DFT results

According to DFT-PBEsol, IrPtGe₄ (space group No. 141) has a lowest q = 0 optical phonon frequency ν_opt (minus sign if imaginary) of 88.99 cm-1.